Relaxed structures from a DFT study of interstitial Cu at the Sb core of the 90° Shockley partial in GaSb (F-43m)

They can include metastable forms and reference structures, such as a clean host or a free molecule. Learned potentials proposed many of the starting structures, and made any amorphous part.

The defect in the dipole's cell (CuGa288Sb288, charge +1), relaxed in r2SCAN:
577
Lattice="21.2393 -21.3152 0.0118 23.7565 21.3152 -0.032 0 0 17.3492" pbc="T T T"
Sb 22.11 -18.208 0.013
Ga 24.587 -17.305 0.014
Sb 24.477 -14.647 0.009
Ga 19.452 -13.77 0.007
Ga 26.945 -13.71 0.004
Sb 11.87 -11.126 0.01
Sb 19.426 -11.105 0.007
Sb 26.917 -11.067 0.002
Ga 21.937 -10.217 0.005
Sb 21.977 -7.555 0.008
Sb 29.438 -7.548 -0.002
Ga 16.976 -6.661 -0.001
Ga 24.484 -6.66 0.005
Ga 31.934 -6.689 0.012
Ga 9.312 -6.623 0.013
Sb 39.269 -4.168 0.01
Sb 9.224 -3.954 0.017
Sb 17.102 -3.996 -0.004
Sb 24.604 -4.001 0.01
Sb 32.016 -4.038 0.032
Ga 4.164 -3.099 0.016
Ga 19.651 -3.121 0.004
Ga 27.109 -3.095 0.004
Sb 19.997 -0.47 0.004
Sb 41.461 -0.486 -0.009
Sb 27.379 -0.44 0.006
Ga 22.508 0.449 -0.008
Ga 1.256 0.452 0.04
Ga 29.878 0.497 -0.014
Sb 38.298 2.988 -0.015
Sb 22.84 3.097 0.001
Sb 30.356 3.118 0.004
Sb 15.513 3.229 0.001
Ga 32.951 3.934 0.046
Ga 17.991 4.047 0.001
Ga 25.359 4.01 0.003
Sb 33.049 6.619 0.016
Sb 18.066 6.679 0.004
Sb 25.492 6.669 -0.001
Ga 35.598 7.483 -0.022
Ga 20.552 7.552 -0.004
Ga 28.01 7.559 0.004
Sb 20.583 10.198 -0.002
Sb 28.06 10.223 -0.004
Ga 15.614 11.041 0.015
Ga 23.068 11.101 -0.009
Ga 30.576 11.109 0.006
Sb 15.598 13.675 0.045
Sb 23.037 13.757 -0.013
Sb 30.559 13.779 -0.009
Ga 18.086 14.522 -0.003
Ga 25.527 14.656 -0.014
Sb 25.426 17.315 -0.02
Ga 20.443 18.162 -0.008
Sb 3.793 -0.441 0.101
Ga 8.601 0.437 0.079
Ga 34.523 -3.253 0.158
Ga 14.945 0.668 0.338
Sb 35.011 -0.673 0.597
Ga 12.655 0.661 1.342
Sb 13.232 -3.868 2.005
Sb 37.632 -0.688 1.951
Sb 11.866 3.151 2.028
Sb 30.624 -11.091 2.146
Ga 13.175 -6.561 2.092
Ga 15.857 -3.055 2.145
Sb 31.057 -0.481 2.118
Ga 36.905 3.827 2.146
Ga 7.027 4.061 2.123
Ga 14.281 4.142 2.133
Sb 36.864 6.543 2.143
Ga 9.411 7.594 2.102
Sb 18.364 -18.208 2.169
Ga 20.854 -17.3 2.177
Sb 20.732 -14.646 2.173
Sb 28.18 -14.614 2.154
Ga 15.634 -13.816 2.173
Ga 23.226 -13.758 2.172
Sb 15.639 -11.124 2.166
Sb 23.191 -11.1 2.171
Ga 33.126 -10.28 2.159
Ga 10.62 -10.177 2.183
Ga 18.161 -10.222 2.178
Ga 25.681 -10.201 2.173
Sb 33.122 -7.655 2.163
Sb 10.639 -7.475 2.174
Sb 18.206 -7.547 2.186
Sb 25.715 -7.548 2.172
Ga 20.732 -6.669 2.18
Ga 28.211 -6.666 2.163
Sb 5.468 -3.96 2.193
Sb 20.859 -4.004 2.19
Sb 28.308 -4.01 2.165
Ga 38.037 -3.291 2.165
Ga 23.383 -3.103 2.178
Ga 30.804 -3.142 2.183
Ga 7.978 -3.021 2.228
Sb 16.402 -0.436 2.246
Sb 23.659 -0.447 2.191
Ga 18.895 0.435 2.207
Ga 26.177 0.474 2.17
Ga 42.571 0.466 2.168
Sb 34.243 3.013 2.227
Sb 4.588 3.106 2.172
Sb 19.141 3.091 2.173
Sb 26.588 3.115 2.177
Ga 21.635 3.99 2.174
Ga 29.146 4.003 2.197
Sb 21.761 6.646 2.168
Sb 29.267 6.669 2.177
Sb 14.344 6.754 2.169
Ga 16.844 7.55 2.171
Ga 31.814 7.523 2.2
Ga 24.257 7.558 2.168
Sb 16.857 10.182 2.18
Sb 24.308 10.219 2.164
Sb 31.857 10.214 2.173
Ga 19.343 11.056 2.173
Ga 26.81 11.12 2.164
Sb 19.317 13.697 2.178
Sb 26.797 13.784 2.158
Ga 21.784 14.622 2.16
Ga 29.304 14.689 2.163
Sb 21.686 17.276 2.157
Ga 24.15 18.189 2.152
Sb 23.823 20.851 2.172
Ga 35.607 -6.83 2.258
Sb 35.591 -4.207 2.344
Ga 5.095 0.464 2.252
Sb 7.682 -0.356 2.415
Ga 33.533 0.435 2.496
Sb 12.667 -0.381 3.872
Ga 12.08 -2.981 4.226
Ga 38.7 0.427 4.181
Ga 10.668 4.107 4.228
Sb 22.113 -18.202 4.349
Sb 16.955 -14.662 4.338
Sb 24.467 -14.651 4.343
Ga 19.464 -13.769 4.341
Ga 26.948 -13.763 4.338
Sb 11.877 -11.118 4.346
Sb 19.437 -11.105 4.341
Sb 26.9 -11.116 4.337
Ga 14.387 -10.172 4.325
Ga 21.945 -10.22 4.34
Ga 29.385 -10.247 4.322
Sb 21.987 -7.558 4.341
Sb 29.384 -7.613 4.331
Sb 14.41 -7.476 4.301
Ga 31.886 -6.839 4.33
Ga 24.49 -6.658 4.339
Sb 31.888 -4.221 4.327
Sb 24.613 -4.001 4.339
Ga 27.117 -3.102 4.333
Sb 41.271 -0.474 4.255
Sb 27.379 -0.447 4.325
Ga 29.88 0.439 4.274
Ga 1.272 0.464 4.344
Sb 15.428 3.099 4.281
Sb 22.846 3.098 4.345
Sb 38.305 3.07 4.301
Sb 8.195 3.229 4.326
Ga 17.916 3.971 4.333
Ga 25.364 4.015 4.343
Ga 40.823 3.991 4.3
Sb 18.034 6.624 4.337
Sb 10.646 6.738 4.258
Sb 25.503 6.678 4.336
Ga 20.524 7.513 4.335
Ga 35.617 7.494 4.322
Ga 13.124 7.599 4.338
Ga 28.021 7.581 4.336
Sb 13.117 10.222 4.34
Sb 20.571 10.164 4.335
Sb 28.085 10.251 4.33
Ga 23.053 11.085 4.332
Ga 30.607 11.158 4.33
Sb 23.029 13.743 4.328
Sb 30.625 13.844 4.323
Ga 18.071 14.577 4.342
Ga 25.517 14.643 4.325
Sb 25.41 17.301 4.321
Ga 20.434 18.188 4.312
Ga 24.591 -17.302 4.35
Ga 16.955 -6.619 4.353
Ga 9.396 -6.506 4.352
Sb 39.243 -4.092 4.356
Sb 17.045 -3.945 4.367
Sb 9.422 -3.792 4.356
Ga 4.137 -3.109 4.351
Ga 19.617 -3.097 4.357
Sb 3.778 -0.45 4.359
Sb 19.958 -0.446 4.441
Ga 15.148 0.426 4.396
Ga 22.495 0.449 4.395
Sb 30.414 3.066 4.355
Ga 33.042 3.894 4.424
Sb 33.076 6.594 4.383
Ga 15.626 11.019 4.36
Sb 15.616 13.643 4.391
Ga 34.311 -3.292 4.494
Ga 8.793 0.664 4.681
Sb 33.806 -0.692 4.967
Ga 11.073 0.65 5.694
Sb 31.187 -0.655 6.288
Sb 37.7 -0.51 6.405
Ga 42.507 0.449 6.433
Sb 11.816 3.142 6.377
Ga 9.42 7.581 6.447
Sb 18.346 -18.213 6.511
Ga 20.843 -17.311 6.517
Sb 20.725 -14.653 6.517
Sb 28.176 -14.605 6.524
Ga 15.691 -13.755 6.506
Ga 23.221 -13.768 6.516
Sb 15.668 -11.081 6.492
Sb 23.183 -11.109 6.513
Sb 30.627 -11.096 6.49
Ga 10.623 -10.176 6.515
Ga 18.188 -10.204 6.508
Ga 25.673 -10.216 6.505
Ga 33.118 -10.246 6.521
Sb 25.7 -7.565 6.51
Sb 33.113 -7.619 6.527
Sb 10.639 -7.477 6.518
Sb 18.23 -7.54 6.505
Ga 20.754 -6.663 6.51
Ga 28.195 -6.701 6.505
Ga 13.172 -6.563 6.491
Sb 28.266 -4.055 6.508
Sb 5.445 -3.989 6.508
Sb 20.884 -4.003 6.509
Sb 13.221 -3.868 6.479
Ga 30.759 -3.257 6.482
Ga 37.976 -3.178 6.49
Ga 23.412 -3.104 6.513
Ga 7.945 -3.048 6.506
Sb 23.751 -0.454 6.529
Ga 26.263 0.475 6.518
Sb 4.584 3.123 6.512
Sb 19.109 3.083 6.512
Sb 26.605 3.122 6.507
Ga 14.3 4.007 6.467
Ga 21.616 3.976 6.505
Ga 29.156 4.008 6.494
Ga 37.028 3.97 6.508
Ga 7.035 4.074 6.522
Sb 21.753 6.636 6.504
Sb 36.939 6.643 6.49
Sb 14.323 6.657 6.49
Sb 29.271 6.675 6.5
Ga 16.818 7.505 6.505
Ga 24.249 7.548 6.499
Ga 31.807 7.556 6.515
Sb 16.852 10.143 6.518
Sb 24.304 10.208 6.498
Sb 31.855 10.236 6.5
Ga 19.334 11.042 6.498
Ga 26.806 11.108 6.495
Sb 19.317 13.688 6.492
Sb 26.788 13.769 6.491
Ga 21.78 14.635 6.491
Ga 29.291 14.666 6.484
Sb 21.681 17.295 6.483
Ga 24.149 18.206 6.486
Sb 23.818 20.869 6.473
Ga 35.607 -6.806 6.556
Sb 35.576 -4.177 6.608
Ga 15.811 -3.016 6.559
Sb 7.351 -0.43 6.614
Ga 18.654 0.442 6.598
Ga 4.876 0.463 6.559
Sb 34.504 3.051 6.586
Sb 16.057 -0.354 6.745
Ga 35.251 0.47 6.837
Sb 11.07 -0.412 8.205
Sb 14.447 -7.521 8.639
Sb 39.231 -4.111 8.63
Ga 11.728 -3.008 8.554
Sb 41.389 -0.477 8.632
Sb 27.566 -0.45 8.618
Ga 38.886 0.401 8.568
Ga 30.163 0.458 8.598
Sb 30.46 3.107 8.633
Ga 10.682 4.091 8.563
Sb 10.637 6.72 8.615
Ga 18.071 14.562 8.645
Ga 20.424 18.175 8.648
Sb 22.106 -18.206 8.691
Ga 24.584 -17.305 8.691
Sb 16.957 -14.652 8.683
Sb 24.474 -14.647 8.686
Ga 19.465 -13.758 8.688
Ga 26.942 -13.712 8.681
Sb 11.88 -11.104 8.689
Sb 19.436 -11.093 8.685
Sb 26.913 -11.07 8.678
Ga 14.402 -10.202 8.667
Ga 21.946 -10.209 8.684
Ga 29.407 -10.2 8.659
Sb 29.431 -7.555 8.675
Sb 21.988 -7.546 8.686
Ga 16.984 -6.653 8.678
Ga 24.497 -6.654 8.684
Ga 31.925 -6.695 8.694
Ga 9.315 -6.622 8.688
Sb 9.226 -3.953 8.693
Sb 17.108 -3.989 8.674
Sb 24.626 -3.992 8.687
Sb 31.978 -4.046 8.691
Ga 4.168 -3.096 8.69
Ga 19.659 -3.115 8.683
Ga 27.14 -3.092 8.683
Sb 20.007 -0.466 8.683
Ga 22.522 0.447 8.672
Ga 1.256 0.455 8.704
Sb 38.328 3.036 8.668
Sb 8.259 3.116 8.661
Sb 22.841 3.097 8.673
Sb 15.509 3.229 8.678
Ga 33.06 3.934 8.689
Ga 17.986 4.048 8.679
Ga 25.359 4.011 8.666
Ga 40.823 3.998 8.663
Sb 33.084 6.624 8.665
Sb 18.064 6.68 8.681
Sb 25.491 6.67 8.669
Ga 35.623 7.514 8.659
Ga 13.124 7.564 8.655
Ga 20.55 7.55 8.67
Ga 28.009 7.56 8.664
Sb 13.118 10.195 8.666
Sb 20.585 10.194 8.667
Sb 28.062 10.224 8.665
Ga 15.62 11.018 8.68
Ga 23.067 11.104 8.664
Ga 30.575 11.12 8.664
Sb 15.606 13.646 8.699
Sb 23.04 13.76 8.659
Sb 30.56 13.786 8.66
Ga 25.53 14.659 8.659
Sb 25.43 17.318 8.652
Ga 34.484 -3.262 8.823
Sb 3.793 -0.439 8.771
Ga 8.604 0.438 8.757
Ga 14.939 0.669 9.016
Sb 34.983 -0.668 9.233
Ga 12.653 0.662 10.021
Sb 37.621 -0.686 10.619
Sb 13.233 -3.866 10.682
Sb 11.864 3.152 10.705
Sb 28.179 -14.611 10.832
Sb 15.645 -11.119 10.845
Sb 23.195 -11.097 10.85
Sb 30.622 -11.086 10.827
Ga 33.118 -10.262 10.845
Ga 28.224 -6.654 10.846
Ga 13.177 -6.558 10.771
Ga 38.019 -3.302 10.815
Ga 15.858 -3.054 10.821
Sb 23.733 -0.446 10.839
Ga 26.288 0.462 10.79
Ga 42.55 0.458 10.803
Sb 4.588 3.107 10.848
Sb 19.141 3.094 10.848
Sb 26.61 3.113 10.821
Ga 36.912 3.834 10.832
Ga 21.635 3.992 10.844
Ga 29.166 3.991 10.812
Ga 7.026 4.064 10.8
Ga 14.279 4.142 10.81
Sb 36.874 6.55 10.824
Sb 21.761 6.648 10.84
Sb 29.276 6.664 10.821
Sb 14.344 6.754 10.846
Ga 9.41 7.599 10.781
Ga 16.844 7.551 10.849
Ga 24.257 7.559 10.838
Ga 31.81 7.553 10.827
Sb 24.308 10.22 10.836
Sb 31.855 10.235 10.827
Ga 19.341 11.059 10.831
Ga 26.811 11.12 10.833
Sb 19.314 13.701 10.818
Sb 26.796 13.784 10.831
Ga 21.781 14.626 10.826
Ga 29.304 14.688 10.836
Sb 21.68 17.279 10.81
Ga 24.145 18.192 10.815
Sb 23.809 20.852 10.823
Sb 18.362 -18.212 10.857
Ga 20.852 -17.301 10.861
Sb 20.732 -14.646 10.855
Ga 15.64 -13.81 10.852
Ga 23.227 -13.755 10.852
Ga 10.624 -10.171 10.862
Ga 18.166 -10.217 10.856
Ga 25.687 -10.194 10.852
Sb 33.113 -7.632 10.857
Sb 10.64 -7.47 10.853
Sb 18.213 -7.541 10.863
Sb 25.726 -7.541 10.852
Ga 35.616 -6.868 10.9
Ga 20.741 -6.663 10.856
Sb 5.467 -3.961 10.868
Sb 20.875 -3.998 10.866
Sb 28.335 -3.997 10.853
Ga 23.405 -3.098 10.855
Ga 30.837 -3.129 10.872
Ga 7.977 -3.021 10.903
Sb 31.154 -0.474 10.86
Sb 16.402 -0.435 10.92
Ga 18.892 0.438 10.879
Ga 5.092 0.464 10.926
Sb 34.247 3.068 10.915
Sb 16.856 10.183 10.857
Sb 35.598 -4.261 10.971
Sb 7.68 -0.356 11.089
Ga 33.604 0.492 11.17
Sb 12.666 -0.381 12.549
Ga 12.078 -2.981 12.902
Sb 41.318 -0.484 12.922
Ga 38.743 0.357 12.867
Ga 10.667 4.109 12.904
Sb 10.647 6.74 12.934
Sb 22.117 -18.202 13.026
Ga 24.595 -17.296 13.027
Sb 16.937 -14.689 13.017
Sb 24.475 -14.643 13.02
Ga 19.449 -13.781 13.022
Ga 26.956 -13.745 13.015
Sb 11.878 -11.122 13.026
Sb 19.432 -11.116 13.018
Sb 26.919 -11.092 13.015
Ga 14.385 -10.176 13.004
Ga 21.941 -10.222 13.018
Ga 29.404 -10.202 13.001
Sb 21.991 -7.559 13.018
Sb 29.427 -7.557 13.015
Sb 14.411 -7.479 12.978
Ga 24.495 -6.653 13.018
Ga 31.923 -6.713 13.026
Ga 16.955 -6.621 13.029
Ga 9.394 -6.505 13.029
Sb 31.995 -4.071 13.035
Sb 39.269 -4.136 12.985
Sb 24.63 -3.995 13.019
Sb 17.047 -3.945 13.04
Sb 9.419 -3.792 13.033
Ga 4.13 -3.113 13.024
Ga 19.619 -3.096 13.027
Ga 27.141 -3.093 13.021
Sb 3.768 -0.452 13.028
Sb 27.411 -0.437 12.999
Ga 22.52 0.447 13.034
Ga 1.259 0.46 13.006
Ga 29.91 0.493 12.977
Sb 38.268 2.994 12.987
Sb 15.431 3.099 12.954
Sb 22.855 3.098 13.008
Sb 30.38 3.123 13.011
Sb 8.196 3.229 13.001
Ga 17.918 3.976 13.009
Ga 25.376 4.008 12.996
Ga 32.955 4.021 13.041
Ga 40.785 3.959 12.99
Sb 18.035 6.63 13.015
Sb 25.507 6.672 13
Sb 33.046 6.681 13.022
Ga 20.525 7.52 13.007
Ga 35.612 7.488 13.001
Ga 13.124 7.601 13.013
Ga 28.027 7.572 12.993
Sb 13.118 10.225 13.014
Sb 20.568 10.172 13.002
Sb 28.085 10.244 12.996
Ga 15.625 11.028 13.036
Ga 23.052 11.087 13.004
Ga 30.607 11.154 13
Sb 23.023 13.744 12.998
Sb 30.623 13.841 12.997
Ga 18.082 14.547 12.991
Ga 25.513 14.642 12.996
Sb 25.401 17.301 12.99
Ga 20.445 18.179 12.975
Ga 34.461 -3.195 13.116
Sb 35.019 -0.617 13.111
Sb 19.975 -0.447 13.099
Ga 15.148 0.426 13.07
Sb 15.613 13.652 13.063
Ga 8.79 0.664 13.357
Ga 11.071 0.65 14.369
Ga 42.528 0.435 15.113
Ga 33.429 0.453 15.07
Sb 11.818 3.14 15.051
Ga 14.302 4.005 15.14
Ga 9.423 7.588 15.12
Sb 18.343 -18.229 15.186
Ga 20.838 -17.315 15.192
Sb 20.725 -14.656 15.191
Sb 28.18 -14.601 15.198
Ga 15.624 -13.831 15.179
Ga 23.222 -13.764 15.19
Sb 15.636 -11.136 15.166
Sb 23.19 -11.103 15.188
Sb 30.633 -11.086 15.163
Ga 10.619 -10.178 15.191
Ga 18.16 -10.237 15.182
Ga 25.682 -10.199 15.179
Ga 33.121 -10.23 15.19
Sb 18.214 -7.564 15.178
Sb 33.13 -7.6 15.197
Sb 10.636 -7.479 15.194
Sb 25.719 -7.544 15.186
Ga 35.619 -6.772 15.236
Ga 20.739 -6.677 15.182
Ga 28.216 -6.658 15.184
Ga 13.17 -6.564 15.166
Sb 5.44 -3.995 15.183
Sb 20.873 -4.014 15.179
Sb 28.324 -4.003 15.197
Sb 13.22 -3.869 15.153
Ga 38.1 -3.29 15.178
Ga 30.832 -3.154 15.201
Ga 23.4 -3.11 15.182
Ga 7.938 -3.048 15.181
Ga 15.811 -3.017 15.23
Sb 37.972 -0.669 15.151
Sb 23.727 -0.458 15.189
Sb 31.01 -0.49 15.178
Ga 4.866 0.461 15.231
Ga 26.227 0.479 15.172
Sb 34.189 3.032 15.205
Sb 4.587 3.123 15.186
Sb 19.117 3.083 15.182
Sb 26.586 3.124 15.179
Ga 36.88 3.772 15.171
Ga 21.626 3.978 15.173
Ga 29.125 4.027 15.175
Ga 7.037 4.077 15.196
Sb 36.86 6.509 15.166
Sb 21.756 6.639 15.176
Sb 14.326 6.654 15.161
Sb 29.259 6.688 15.176
Ga 16.817 7.516 15.183
Ga 24.257 7.543 15.17
Ga 31.794 7.565 15.2
Sb 16.849 10.156 15.2
Sb 24.304 10.205 15.17
Sb 31.848 10.242 15.181
Ga 19.336 11.042 15.173
Ga 26.808 11.1 15.167
Sb 19.315 13.684 15.165
Sb 26.784 13.764 15.163
Ga 21.778 14.63 15.167
Ga 29.289 14.659 15.161
Sb 21.677 17.287 15.158
Ga 24.146 18.201 15.161
Sb 23.834 20.866 15.152
Sb 35.632 -4.147 15.277
Sb 7.344 -0.431 15.287
Ga 18.665 0.441 15.26
Sb 16.065 -0.355 15.414
Cu 35.597 -0.175 15.591
Sb 11.068 -0.413 16.879
Ga 11.726 -3.009 17.226
Ga 10.683 4.09 17.235
Ga 14.39 -10.218 17.336
Ga 29.411 -10.195 17.331
Sb 14.44 -7.534 17.311
Ga 38.977 0.387 17.314
Sb 8.26 3.115 17.334
Ga 40.794 3.981 17.322
Sb 10.639 6.719 17.286
Ga 13.127 7.561 17.323
Sb 13.123 10.19 17.328
Sb 16.94 -14.671 17.352
